DFT results

Ru₂B₃C (space group No. 42)
functional: MACE-MPA-0 (machine-learned potential)
shear modulus (Hill average): 153.4 GPa
Young's modulus (Hill average): 393.8 GPa
highest zone-centre vibration of the computed cell: 678.8 cm⁻¹
Poisson's ratio (Hill average): 0.283
longitudinal speed of sound in a polycrystal: 8.061 km/s
transverse speed of sound in a polycrystal: 4.433 km/s

K₄NaLiP₂ (space group No. 12)
functional: PET-OMat-S+D3(BJ) (machine-learned potential)
shear modulus (Hill average): 8.25 GPa
Young's modulus (Hill average): 21.77 GPa
highest zone-centre vibration of the computed cell: 288.1 cm⁻¹
Poisson's ratio (Hill average): 0.320
longitudinal speed of sound in a polycrystal: 4.086 km/s
transverse speed of sound in a polycrystal: 2.104 km/s